Cu (space group No. 225), Mg-F complex formed by replacing two Cu atoms with one Mg and one F, 1.90 Å pair in a 108-site cell, parent sites 2.53 Å apart, 4 host atoms common to both first shells; r²SCAN; V_rel(pair) − ΣV_rel(isolated defects): 1.1 Å³; maximum displacement d_max of the host atoms: 0.15 Å; net Bader charge of magnesium: 1.56 e; minimum Mg-Cu distance: 2.59 Å; displacement of Mg from the ideal lattice site: 0.05 Å; net Bader charge of fluorine: -0.81 e